Simulation summary

compound, system, theory, remark, log10 of the rate constant from the adsorbed state in s⁻¹ at 250 °C
amorphous SiO2 with 4.1 OH per nm², "reaction O-H* + Ru(dmbd)(CO)3 → O-Ru(CO)3(dmbd·H)* (Ru(dmbd)(CO)3 = tricarbonyl(2,3-dimethylbutadiene)ruthenium) at a full inhibitor layer of bis(dimethylamino)dimethylsilane (bound by SiMe2(NMe2)2 + H* → SiC4H12N* + C2H7N; 2.1 per nm²), less one molecule per cell,, 1.45 nm² cell, gas at 10 Pa", transition-state theory on HSE06-D3(BJ)//r2SCAN+rVV10, not checked against measurements; one patch of a glass that a learned potential made; the reference layer relaxed to a lower form; the slab has a lower form; with estimated vibrations, -9.6